Simulation summary

According to transition-state theory on HSE06-D3(BJ)//r²SCAN+rVV10 with a CCSD(T) cluster correction, the reaction O-SiH2(NEt2)* + H2O2 → O-SiH2(OOH)* + HNEt2 (co-reactant's ligand exchange; following O-H* + SiH2(NEt2)2 → O-SiH2(NEt2)* + HNEt2; the grafted Si is bonded to one O of the surface) on hydroxylated α-cristobalite SiO2(101) (single silanols, 4.9 OH/nm²) (1.63 nm² cell) (remark: r2SCAN+rVV10 missed its lab check on barriers; other bonds change too) has a log_10 r for barrier crossing from the gas phase (r in s⁻¹ per unoccupied site, p = 1 Torr, T = 100 °C) of 3.0, a log_10 r for barrier crossing from the gas phase (r in s⁻¹ per unoccupied site, p = 1 Torr, T = 200 °C) of 2.7, a log_10 r for barrier crossing from the gas phase (r in s⁻¹ per unoccupied site, p = 1 Torr, T = 300 °C) of 2.5, a log_10 r for barrier crossing from the gas phase (r in s⁻¹ per unoccupied site, p = 1 Torr, T = 400 °C) of 2.4, a log_10 k(100 °C) for barrier crossing by the adsorbed reactant (k in s⁻¹) of 6.7 and a log_10 k(200 °C) for barrier crossing by the adsorbed reactant (k in s⁻¹) of 8.0.

According to r2SCAN, Y on Al's site next to interstitial O in α-Al2O3 (space group R-3c) (charge 0, C1 symmetry) has an O-O bond distance at the defect site of 1.421 angstrom and a net integrated spin magnetization of 0 Bohr magnetons.